The reaction SnCl2(g) + H* → SnHCl2* (insertion in a surface bond) at a surface Si atom on Si(110) covered with adsorbed hydrogen (periodic cell with a 1.25 nm² cross section) was studied in HSE06-D3(BJ)//r2SCAN+rVV10 (remark: its k-points omit Γ, so the gap may be too wide), where its calculated thin-slab band gap including surface states before the reaction equals 2.51 eV, its highest occupied level of the slab relative to the vacuum level before the reaction equals -5.53 eV, its vacuum-referenced LUMO level of the slab prior to the reaction equals -3.03 eV, its calculated band gap of the thin slab at the transition state (surface states included) equals 1.91 eV and its calculated thin-slab band gap including surface states with the products adsorbed equals 2.49 eV.